Formula, Symmetry, Functional, Remark, Result
triclinic Sr4Nb2O9, P-1, r2SCAN meta-GGA, -, linear pressure coefficient of Eg -20.4 meV/GPa; calculated band-gap deformation potential dE_g/d ln V 2.37 eV; bulk modulus (K) 116 GPa
K2NiWO2(PO4)2, P41212, r2SCAN+U, -, linear pressure coefficient of Eg -10.1 meV/GPa; calculated band-gap deformation potential dE_g/d ln V 0.82 eV; calculated slope of the minimum direct gap vs. ln(V/V0) -0.10 eV; logarithmic derivative of the magnetic moment with respect to volume -0.04; bulk modulus (K) 81.1 GPa
rhombohedral Er7FeI12, R-3, r2SCAN+rVV10, 4f levels left out; 4f moments left out, linear pressure coefficient of Eg -15.2 meV/GPa; calculated band-gap deformation potential dE_g/d ln V 0.35 eV; calculated slope of the minimum direct gap vs. ln(V/V0) 0.49 eV; logarithmic derivative of the magnetic moment with respect to volume 0.61; bulk modulus (K) 23.0 GPa
trigonal SrPtRhO6, P312, r2SCAN meta-GGA, -, linear pressure coefficient of Eg 0.4 meV/GPa; calculated band-gap deformation potential dE_g/d ln V -0.04 eV; calculated slope of the minimum direct gap vs. ln(V/V0) -0.08 eV; logarithmic derivative of the magnetic moment with respect to volume 0.19; bulk modulus (K) 94.4 GPa
triclinic AgMnF6, P-1, r2SCAN+U, -, linear pressure coefficient of Eg -10.4 meV/GPa; calculated band-gap deformation potential dE_g/d ln V 0.34 eV; calculated slope of the minimum direct gap vs. ln(V/V0) 0.63 eV; logarithmic derivative of the magnetic moment with respect to volume 0.04; bulk modulus (K) 32.5 GPa
monoclinic CaLa2RuO6, P21/c, r2SCAN meta-GGA, -, linear pressure coefficient of Eg 0.5 meV/GPa; calculated band-gap deformation potential dE_g/d ln V -0.08 eV; logarithmic derivative of the magnetic moment with respect to volume 0.09; bulk modulus (K) 147 GPa
orthorhombic LiAl(CN2)2, Pbcn, r2SCAN meta-GGA, -, linear pressure coefficient of Eg -20.3 meV/GPa; calculated band-gap deformation potential dE_g/d ln V 1.82 eV; calculated slope of the minimum direct gap vs. ln(V/V0) 1.33 eV; bulk modulus (K) 89.3 GPa
YbBr2, Pbca, r2SCAN+rVV10, -, linear pressure coefficient of Eg 102 meV/GPa; calculated band-gap deformation potential dE_g/d ln V -3.31 eV; calculated slope of the minimum direct gap vs. ln(V/V0) -3.28 eV; bulk modulus (K) 32.5 GPa